With r2SCANh, we obtain for MgBeSe2 (space group Pna21) an E_f of -1.20 eV/atom.
With r2SCAN+rVV10, we obtain for MgTe (space group P42/mmc) an E_f of -0.79 eV/atom. Experiment gives MgTe (phase not stated) a formation enthalpy of -50 kcal/mol, or -1.08 eV/atom (298 K).
With r2SCAN+U, we obtain for FeMoO3 (space group R-3) an E_f of -1.78 eV/atom.
With r2SCAN meta-GGA, we obtain for Cu9Ge (space group P2/c) (spin-restricted) an E_f of 0.00 eV/atom.
With r2SCAN meta-GGA, we obtain for TiN (spin-restricted) an E_f of -1.94 eV/atom. As measured, TiN (Fm-3m) has a formation enthalpy of -334 kJ/mol.
Calculations on CrZr2AsSe4 (space group P3m1) with r2SCAN+rVV10 yield an E_f of -1.21 eV/atom.
With r2SCAN+U, we obtain for FeMoO4 (space group P-1) an E_f of -1.82 eV/atom. When FeMoO4 (phase not stated) is measured, the formation enthalpy is -257.5 kcal/mol (298 K).
With r2SCAN meta-GGA, we obtain for MoFe3Au3ZnSn (space group P4mm) an E_f of -0.02 eV/atom.
With r2SCAN meta-GGA, we obtain for Mn2P (space group Fm-3m) an E_f of -0.48 eV/atom.
Calculations on W2CuSn (space group P3) with r2SCAN meta-GGA yield an E_f of 0.07 eV/atom.
With r2SCAN+rVV10, we obtain for Au2SiTe3 (space group P1) (spin-restricted) an E_f of 0.00 eV/atom.
With HSE06 hybrid DFT, we obtain for AgCo2O4 (space group C2/m) an E_f of -0.89 eV/atom.
Calculations on Nb2Fe (space group Cmmm) with r2SCAN meta-GGA yield an E_f of 0.08 eV/atom.
With r2SCAN meta-GGA, we obtain for FeTaO4 (space group I41/a) an E_f of -2.44 eV/atom.
With r2SCAN meta-GGA, we obtain for La3NiO4 (space group P4/mmm) an E_f of -2.79 eV/atom.
Calculations on Li2YFe3Te6 (space group P-31m) with r2SCAN meta-GGA yield an E_f of -0.59 eV/atom.
With r2SCAN meta-GGA, we obtain for Mn2CuAl3 (space group C2/m) an E_f of -0.27 eV/atom.
With r2SCAN meta-GGA, we obtain for orthorhombic B19 TiNi an E_f of -0.38 eV/atom. Measurements on TiNi (phase not stated) find a formation enthalpy of -15.9 kcal/mol, or -0.345 eV/atom (298 K).
With r2SCAN+rVV10, we obtain for Ga(HF2)F2 (space group P21/m) an E_f of -2.47 eV/atom.
Calculations on Lu2NiMnO6 (space group P21/c) with r2SCAN+U yield an E_f of -2.84 eV/atom.
Calculations on Si3As2Se3 (space group Cmc21) with r2SCAN+rVV10 yield an E_f of -0.28 eV/atom.
Calculations on Mg2Zn2SiN4 (space group P63cm) with r2SCAN meta-GGA yield an E_f of -0.75 eV/atom.
Calculations on MgGaAlO4 (space group P4122) with r2SCAN meta-GGA yield an E_f of -2.84 eV/atom.
With r2SCAN+rVV10, we obtain for RuIrO5 (space group Pmn21) an E_f of -0.95 eV/atom.